First-principles data

When a Ga atom (neighbours O at 1.81, 1.82 and 1.84 Å; nearest metal In at 3.03 Å; 2.0 Å from the defect) at an O vacancy (charge +1; the missing O was bonded to 2 In and 1 Ga; nearest metals In at 1.8 Å, Ga at 2.0 Å, Zn at 3.0 Å, In at 3.1 Å and Ga at 3.4 Å) in amorphous InGaZnO4 of low density (4.75 g/cm³) is calculated with LAK on r2SCAN geometries (remark: a learned potential made the glass; this form is never the stable one in HSE06), the s-orbital spin population in the atom's PAW sphere is 0.039 electrons, the p-projected spin density integrated over the atomic PAW sphere is 0.070 electrons and the d spin density integrated over the atom's PAW sphere is 0.014 electrons.